1. ordered Ge0.5Si0.5Se2 (space group P21): DD-RSH-CAM with spin-orbit coupling computed band gap Eg 3.02 eV
2. Al4ZnPtAs4 (space group I-4): hybrid DFT (HSE06) computed band gap Eg 1.41 eV
3. CdBe3Se4 (space group P21): HSEsol computed band gap Eg 3.72 eV
4. BaCuSeF (space group P4/nmm): hybrid DFT (HSE06) computed band gap Eg 2.61 eV; vs measured: band gap = 3.0 eV (298 K, bulk sample, undoped)
5. Ba3Al2Te6 (space group R-3c): hybrid DFT (HSE06) computed band gap Eg 2.57 eV
6. Li24CuZn7P4 (space group P3m1): DFT (r2SCAN) computed band gap Eg 0.00 eV
7. MgTe (space group R-3): hybrid DFT (HSE06) computed band gap Eg 3.31 eV; vs measured: MgTe (zincblende, F-43m): band gap = 3.4 eV (direct, low temperature)
8. BiO(NO3) (bismuthyl nitrate) (space group Aem2): hybrid DFT (HSE06) computed band gap Eg 4.30 eV
9. Sr3Sb2O6 (space group R-3): DFT (r2SCAN) computed band gap Eg 3.31 eV
10. In2CdGeP4 (space group I-42m): r2SCAN+rVV10 computed band gap Eg 1.16 eV
11. BC2N (space group Pmm2): r2SCAN+rVV10 computed band gap Eg 3.90 eV; vs measured: BC2N (phase not stated): band gap = 2.0 eV
12. Zr8PtAs4Te8 (space group R-3m): DFT (r2SCAN) computed band gap Eg 0.00 eV